The (010) surface of NaLiGa8 in C2/m (4.2 Å film) was studied in r²SCAN+D3(BJ)-ATM, where its electron work function equals 3.8 eV.
Within BLYP, the (101) face of cobalt nickel silicide (CoNiSi₄) in P4/mmm (9.2 Å film) is found to have an electron work function of 4.5 eV.
The (010) face of MoPt2-type VNi₂ (3.6 Å film) was studied in r²SCAN (remark: doubtful), where its electron work function equals 4.7 eV.
The (100) face of tetragonal germanium arsenide (5.6 Å film) was studied in r²SCAN, where its electron work function equals 5.0 eV.